DFT results

formula, symmetry, method, remark, formation energy [eV per atom]
TiRuHf2O8, Cmmm, MACE-MPA-0 (machine-learned potential), -, -2.84
Na2RbAs, Fm-3m, DFT-HSE06, -, -0.38
Au2KP2, I4/mmm, PET-MAD-S 1.6 (machine-learned potential), -, -0.20
Al2CaSrSi2O8F2, C2, PBEsol+D3, -, -3.32
Ag2SrGeS4, I222, r²SCAN+rVV10, doubtful: it includes the strain energy of another functional's geometry, -0.93
Al3Zn3Ag2, R32, DFT-r2SCAN, -, 0.01
VRuTa3N5, P3m1, DFT (LDA), doubtful: it includes the strain energy of another functional's geometry, -1.31
Ti2ZrO, Imma, DFT-PBEsol, "doubtful: the cells may differ in a second way, such as a distortion that only some of them made, so their differences needn't come from the stated change", -1.52
Zn3CdMg2O6, P3m1, MACE-MPA-0 (machine-learned potential), -, -1.83
Pd2Sr2SbAs, C2/m, PET-OMAD-S (machine-learned potential), -, -0.92
In2Sc3La2N7, R3m, r²SCAN+D3(BJ)+SOC, doubtful: it includes the strain energy of another functional's geometry, -1.30
Ge5C3, Cm, DFT-r2SCAN, -, 0.63
Ti2Rh2BiAs, P-4m2, PET-OMAD-S (machine-learned potential), -, -0.68
Pb2ZnSnTe4, P4mm, TPSS, doubtful: it includes the strain energy of another functional's geometry, -0.26
ZnNiLa2, Amm2, r²SCAN+rVV10, -, -0.24
Ga3AlS2Se4, Cm, PET-MAD-S 1.6 (machine-learned potential), -, -0.80
AlHg4, Immm, optB88-vdW, doubtful: it includes the strain energy of another functional's geometry, 0.15
Li2CaSiSe4, I-4, OFR2, -, -1.12
HgNaI3, C2/m, DFT-PBEsol, -, -0.84
ZrSi3CGe3, Pmm2, DFT-PBEsol, -, 0.08
RhAuMnHf, F-43m, OFR2, -, -0.41
Ti3Pt3Ge2Pb, I-4m2, WC, -, -0.75
Mo4W3Nb2, P-3m1, optB88-vdW, doubtful: it includes the strain energy of another functional's geometry, -0.09
Hg2GeSiAs4, I-4, r²SCAN+rVV10+SOC, -, -0.04